Simulation summary

| Formula | Space group | Case | Method | Remark | Top optical phonon [cm⁻¹] |
|---|---|---|---|---|---|
| YV2Ga2 | I4/mmm | - | PET-OMat-S (machine-learned potential) | without LO-TO splitting | 258 |
| WFeIrRh | I-4m2 | - | DFT-PBEsol | without LO-TO splitting | 236 |
| Y2S2Se | Immm | lattice parameters set to Sc2S2Se values | DFT-PBEsol | without LO-TO splitting | 410 |
| SrPb3S4 | R-3m | - | DFT (r2SCAN) | without LO-TO splitting | 250 |